First-principles data

According to r2SCAN+rVV10, silicon monoselenide [Cmc2₁, #36] has a single-layer thickness (outermost atoms, center to center) of 4.23 angstrom, a layer-to-layer distance in the crystal of 7.02 angstrom and a d_min (interlayer, atom to atom) of 3.84 angstrom.
According to HSE06, manganese dibromide [R3̄m, #166] has a calculated energy band gap of an isolated layer of 4.12 eV.
According to r2SCAN+rVV10, the (111) surface of TbSb [Fm-3m] (ending in half a plane of Sb over Tb) has a scalar surface stress ½ Tr f (positive if tensile) of -0.2 N/m.
At the r2SCAN+rVV10 with HSE06 band edges level, a substitutional magnesium impurity at the aluminum site (Mg(Al)) in Al₃DyCl₁₂ [P3₁12, #151] (3b position, (x, y, z) = (0.93, 0.07, 5/6), synthesis conditions most conducive to this defect) (remark: further charges may be stable) shows a midgap formation energy of 0.38 eV.
According to r²SCAN, the dimanganese arsenide(101) surface [P4/nmm, #129] (As termination above Mn) has a sphere-integrated magnetic moment of the topmost manganese atoms of 4.19 Bohr magnetons.
According to r2SCAN+rVV10, the cesium magnesium tribromide(112̄0) surface [P6₃/mmc, #194] (Br termination above CsMgBr, from the bulk band edges) has a conduction band minimum below the vacuum level of 1.96 eV.
According to r2SCAN with HSE06 band edges, F on O's site in Ti2SnO6 [P-31m] has a (0/+) level relative to the valence band maximum of 3.47 eV and a (0/+) level's depth below the conduction band minimum of 0.01 eV.
According to r2SCAN with HSE06 band edges, the cesium self-interstitial (Csᵢ) in ZnCs₃H₅ [I4/mcm, #140] (in equilibrium with the host's decomposition products) has an E_form at the VBM (q = +1) of -0.84 eV and an E_form at the VBM (q = 0) of 2.77 eV.